Calculated properties

r²SCAN on HSE06 geometries run on AlN, K substituting for Al (KAl), charge state -1, total spin 1/2, point group approx. Cs finished: total aluminum spin population = -0.01 electrons, total potassium spin population = 0.05 electrons, total nitrogen spin population = 0.96 electrons